The B_C–Mg_Si complex in 4H-SiC (space group #186) (4H polytype, charge -2, spin 1/2, on the quasi-cubic site of C and the quasi-cubic site of Si, about C3v symmetry, nucleus: Si with 1 B at 1.89 Å and 3 C at 1.89 to 1.92 Å, 1.89 Å from the atom with the most spin, mean of 3 alike) was studied in r2SCAN on HSE06 geometries (remark: the isotropic part lacks core polarization), where its isotropic ²⁹Si hyperfine coupling a equals 29.2 MHz and its axial ²⁹Si hyperfine coupling b (A∥ = a + 2b) equals 1.41 MHz.